Simulation summary

bare wurtzite ZnO(10-10), surface O atom (bonded to H and 3 Zn; level with the adsorbate-free surface's top heavy atom) beside reacted acetic acid (split into C2H3O2 (on Zn) and H (on O)), coverage 0.75 per nm² by r²SCAN on r²SCAN+rVV10 geometries (remark: other products may be lower) → initial-state Bader charge of O (no core hole) -1.30 e, Bader charge of O with the core hole (hole charge included) -0.84 e
GaN(0001) with a 3:1 OH:H₂O termination of the top-layer Ga atoms, reaction O-H* + Ti(NMe2)4 → O-Ti(NMe2)3* + HNMe2 (first ligand exchange), 1.05 nm² supercell by r²SCAN+rVV10 (remark: this method missed its lab check on barriers; a higher saddle may lie on the way; includes a rearrangement after desorption; other bonds change too; the polar slab has an unscreened field; the saddle covers only a later part of the step; the saddle may be that of another motion) → overall reaction barrier, maximum energy rise from any state to a subsequent state, including product desorption 0.03 eV
a-GaZnO (Ga:Zn = 1:2), Ga atom (bonded to 4 O at 1.84 to 1.88 Å), non-defective cell, melt-quench realization 4 by r2SCAN (remark: such values missed their lab check; a learned potential made the glass) → ⁷¹Ga quadrupolar coupling constant C_Q -17.9 MHz, asymmetry parameter η of the electric field gradient tensor 0.71
the aqueous cleavage of the Sn-O bond of Sn(CH3)(OH)2-OSn(OH)2CH3 (a cluster model of a tin-oxo resist) by HCl, 3 further explicit waters, etchant at 1 mol/L, its parts already together, a path on which the metal first binds the new group by PBE0-D3(BJ)/SMD//B3LYP-D4 (remark: this method missed its lab check; includes the metal's uptake of water; the metal may hold too few waters; forms with a further bridge, which can be much lower, were left out) → ΔG_TS1 relative to the sum of the isolated reactants (Sn–Cl bond making, T = 25 °C) -22.9 kJ/mol
regular Ge-Ge bond near the nitrided GeO₂/Ge(001) interface, 1.1 Å into the Ge from interface 2, total charge 0, reaction: among the atoms of Ge-Ge + NH3, a step that breaks Ge-N, Ge-Ge and N-H and forms Ge-H, Ge-H, Ge-O and Ge-N by HSE06 (remark: one path at one site in one model; a more direct path may be much lower; an end point may not be fully relaxed; more than one step, with one saddle converged; not checked against measurements) → reverse reaction barrier 0.95 eV
Ti(OH)₃–OTi(OH)₃ + H2O (aqueous Ti–O cleavage, TiO₂ cluster model), hydrolysis in pure H₂O, 6 explicit waters in addition to the reactants by ωB97M-V/C-PCM//B3LYP-D4 (remark: this method missed its lab check; the change with temperature is unreliable; the metal has fewer neighbors than in many solids, so may react far more easily than its film; the metal may hold too few waters; ωB97M-V's barriers on metals are below measured ones; forms with a further bridge, which can be much lower, were left out) → log10 of the Eyring rate constant per bond (s⁻¹) in pure water at 80 °C 6.4, log10 of the Eyring rate constant per bond (s⁻¹) in pure water at 160 °C 5.6
monoclinic HfO2 (space group P21/c), Lu on Hf's site next to Ta on Hf's site, in its lowest form at each charge by DD-r²SCAN (remark: the supercell may bias an open shell's anisotropy; not checked against measurements) → lowest of the three principal elastic dipole components, charge +1, Fermi level pinned to the VBM (positive = lattice dilation) 0.4 eV, middle eigenvalue of the elastic dipole tensor, charge state +1, EF at the valence band maximum (positive for lattice expansion) 2.1 eV, P1 in the +1 charge state for EF = Ev (elastic dipole principal values ordered P1 ≥ P2 ≥ P3, positive for dilatation of the crystal) 3.9 eV
amorphous La2Si2O7, one Ne atom, at one cell's lowest site, centred 2.6 Å from the nearest atom of the undisturbed glass, closest contact Ne to O 2.61 Å by r²SCAN+rVV10 (remark: not checked against measurements; a learned potential made the glass; bonds of the glass change; counted from a lower form of the glass; a structure isn't fully relaxed) → dissolution energy (referenced to the free gas, negative if favorable) -0.01 eV, E_sol(with ZPE) − E_sol(without ZPE) 0.02 eV
α-aluminium oxide (space group R3̄c), Ga–La complex (Ga(Al)–La(Al)), charge state 0 by r2SCAN → Bader atomic charge at a single O site (distance to defect centre: 2.9 Å) -1.63 e, average Bader charge of 2 O atoms 3.0 Å from the defect center -1.58 e, Bader atomic charge at a single O site (distance to defect centre: 3.4 Å) -1.61 e, Bader atomic charge at a single O site (distance to defect centre: 3.7 Å) -1.67 e, Bader atomic charge at a single O site (distance to defect centre: 3.8 Å) -1.58 e, Bader charge of one O atom 3.9 Å from the defect center (lower value of the 2 types at that distance) -1.67 e
F/NH-terminated a-Si₃N₄ (4.3 F/nm², 4.3 NH/nm²), etch step (*N)2(*NH)SiF + H2O(g) → (*N)(*NH)SiF(OH) + *NH (H2O breaking the Si-N back bond (to *N)), reacting Si: initial d(Si-F) = 1.59 Å, d(Si-N) = 1.69, 1.80, 1.84 Å, 1.84 Å bond broken, 1.16 nm² supercell by r²SCAN+rVV10 (remark: this method missed its lab check on barriers; its edge-sharing tetrahedra may be unusually reactive; one patch of a glass that a learned potential made; one site of one small amorphous model; the surface is metastable, as it has a lower form) → barrier height ΔE‡ above the adsorbed pre-reaction complex 1.28 eV, E(TS) − E(separated reactants) 0.64 eV, reverse barrier height 2.69 eV
Si–O bond cleavage in Si(OH)₂F-OSiH₃ (a cluster model of SiO₂) by HF in aqueous solution, 6 additional explicit water molecules, 1 M etchant, associative mechanism by PBE0-D3(BJ)/SMD//B3LYP-D4 (remark: this method missed its lab check) → G(reactant complex) − G(separated reactants) at 25 °C 9.8 kJ/mol, ΔG_TS1 relative to the sum of the isolated reactants (Si–F bond making, T = 25 °C) 38.4 kJ/mol, Gibbs free energy of the first intermediate (adduct) relative to the separated reactants at 25 °C 19.1 kJ/mol, ΔG of TS2 vs. separated reactants (H transfer, 25 °C) 38.6 kJ/mol, Gibbs energy ΔG of the 2nd intermediate (addition complex) relative to the infinitely separated reactants at 25 °C 35.2 kJ/mol, TS3 free energy vs. free reactants (Si-O bond rupture, 25 °C) 39.8 kJ/mol
a-InGaO (In:Ga = 1:5), O atom (bonded to 1 In and 2 Ga; 2.54 Å from the defect) at an O vacancy (charge 0; the missing O was bonded to 3 Ga; nearest metals Ga at 1.9 Å, Ga at 2.2 Å, Ga at 2.4 Å, Ga at 2.6 Å and Ga at 3.9 Å) by r2SCAN (remark: not checked against measurements; a learned potential made the glass; with the core hole its sign may differ) → initial-state oxygen 1s core-electron binding energy minus its mean value in the film without defects -0.15 eV, initial-state O 1s core-level shift (CLS) from the same atom's binding energy in the pristine structure 0.32 eV
diamond(100)-(2×1), with one H on each dimer atom, after replacing 7.9 H per nm² by Br, 1.01 nm² supercell by r²SCAN+rVV10 (remark: from a provisional projection) → average ICOHP of the Br-C bonds for added Br coordinated to 1 C -6.61 eV, ICOBI bond index of the Br–C bonds, averaged over added Br with C coordination number 1 0.94
SnF₄ (bulk) (space group I4/mmm), etch reaction SnF4(s) + HBr(g) → SnF3Br(g) + HF(g) by r²SCAN+rVV10 → overall reaction energy per atom removed 1.52 eV
protonolysis reaction ScCl₃(g) + CH₃CH₂OH(g) → Sc(CH₃CH₂O)Cl₂(g) + HCl(g) by ωB97X-D3(BJ) → reacting Sc-Cl bond length in reactant 1 2.27 Å, Sc-Cl Mayer BO (reacting bond, reactant 1) 1.09, first reactant's Hirshfeld charge on scandium 0.70 e, bond distance d(H–O) (reactant 2, reacting bond) 0.96 Å, H-O Mayer BO (reacting bond, reactant 2) 0.98
clean Co(0001), reaction SiCl4 → SiCl3* + Cl* (dissociative adsorption), 0.84 nm² supercell by r²SCAN+rVV10 (remark: not checked against measurements; other bonds change too) → ΔE_rxn from the separated reactants to the product -2.25 eV